DFT results

r²SCAN run on complex of one nitrogen vacancy and 2 fluorine atoms near the interface of SiO2 on GaN(1-100), 0.5 Å into the GaN from interface 1 (remark: one site in one model; shallow levels aren't counted; its depth differs with its charge) finished: preferred charge state in the p-type limit (Fermi level at the GaN VBM) = 1 e, thermodynamically stable charge state at EF = E_CBM in GaN = -1 e